First-principles data

Experiment gives Ni2P2O7 (β, C2/m) a density of 4.1698 g/cm³ (single crystal, 853 K, X-ray density, high-temperature Weissenberg X-ray). r²SCAN+U predicts that σ-Ni2P2O7 in P21/c has a crystallographic density Dx of 4.23 g cm⁻³ and an E_compound − E_competing phases of -12 meV per atom.
PBE0 predicts that Sc₇In₈NbF₄₈ (scandium indium niobium fluoride) in R-3, No. 148 has a crystallographic density Dx of 3.44 g cm⁻³ and an E_compound − E_competing phases of 21 meV per atom.
r²SCAN+rVV10 gives the K-Hg-In compound K₃Hg₈In₃ in Immm, No. 71 a crystallographic density Dx of 8.86 g cm⁻³, an E_compound − E_competing phases of 10 meV per atom, a cohesive energy per atom of 1.41 eV/atom and a D(EF) of 0.38 per eV per atom.
r²SCAN+rVV10 predicts that yttrium platinum antimonide (YPtSb) in F-43m, No. 216 has a crystallographic density Dx of 9.54 g cm⁻³, an E_compound − E_competing phases of -163 meV per atom and a cohesive energy per atom of 5.74 eV/atom.
In experiments on Ca2PbSi3O9 (P-1), the density is 4.31 g/cm³ (margarosanite). r²SCAN+rVV10 gives margarosanite (Ca₂PbSi₃O₉) a crystallographic density Dx of 4.42 g cm⁻³, an E_compound − E_competing phases of -10 meV per atom and a cohesive energy per atom of 6.20 eV/atom.
r2SCAN gives La₃Pd₄Ge₄ (lanthanum palladium germanide) in Immm, No. 71 a crystallographic density Dx of 7.99 g cm⁻³, an E_compound − E_competing phases of -2 meV per atom, a cohesive energy per atom of 4.94 eV/atom and a D(EF) of 0.64 per eV per atom.
In experiments on SiS2 (Ibam), the cohesive energy is 4.21 eV per atom (heats of formation). In experiments on SiS2 (orthorhombic, Ibam), the density is 2.04 g/cm³. r²SCAN+rVV10 predicts that silicon disulfide (SiS₂) in P2₁/c, No. 14 has a crystallographic density Dx of 2.24 g cm⁻³, an E_compound − E_competing phases of -427 meV per atom and a cohesive energy per atom of 4.40 eV/atom.
r2SCAN gives Ge1 Pd4 Sb1 in Pnma, No. 62 a crystallographic density Dx of 10.51 g cm⁻³, an E_compound − E_competing phases of 13 meV per atom, a cohesive energy per atom of 4.28 eV/atom and a D(EF) of 0.31 per eV per atom.
r²SCAN+U gives LiCa₃Co₁₆O₃₂ (lithium calcium cobalt oxide) in P1, No. 1 a crystallographic density Dx of 4.43 g cm⁻³ and an E_compound − E_competing phases of 72 meV per atom.
B3LYP gives CaPb₇Ti₈O₂₄ (calcium lead titanium oxide) in P4mm, No. 99 a crystallographic density Dx of 6.60 g cm⁻³ and an E_compound − E_competing phases of 8 meV per atom.
In the lab, PdS2 (Pbca) shows a density of 4.91 g/cm³. r2SCAN predicts that orthorhombic PdS2 in Pbca has a crystallographic density Dx of 4.71 g cm⁻³, an E_compound − E_competing phases of -33 meV per atom and a cohesive energy per atom of 3.68 eV/atom.
r²SCAN+rVV10 gives C6H4O4N2 in P-1 a crystallographic density Dx of 1.83 g cm⁻³, an E_compound − E_competing phases of 216 meV per atom and a cohesive energy per atom of 5.27 eV/atom.
r2SCAN gives Ho₄Ni₄Ga₁₆H (holmium nickel gallium hydride) in P1, No. 1 (nonmagnetic calculation) a crystallographic density Dx of 8.31 g cm⁻³ and a D(EF) of 0.251 per eV per atom.
r2SCAN gives TiCo₂B₄ (titanium cobalt boride) in Immm, No. 71 a crystallographic density Dx of 6.18 g cm⁻³, an E_compound − E_competing phases of 60 meV per atom, a cohesive energy per atom of 6.14 eV/atom and a D(EF) of 0.35 per eV per atom.
r2SCAN predicts that Ca7Bi3N2 in Cmmm has a crystallographic density Dx of 5.17 g cm⁻³, an E_compound − E_competing phases of 66 meV per atom, a cohesive energy per atom of 3.69 eV/atom and a D(EF) of 0.35 per eV per atom.
r2SCAN gives the Ta-Mo-Tc compound Ta₂MoTc in Fm-3m, No. 225 a crystallographic density Dx of 14.17 g cm⁻³, an E_compound − E_competing phases of 7 meV per atom, a cohesive energy per atom of 7.34 eV/atom and a D(EF) of 0.56 per eV per atom.